At the DFT-r2SCAN level, a neutral oxygen vacancy (next to 1 Al) in MgLuAlO4 (R3m, #160) (28-atom cell) shows a maximum change in position of a host atom of 0.096 Å.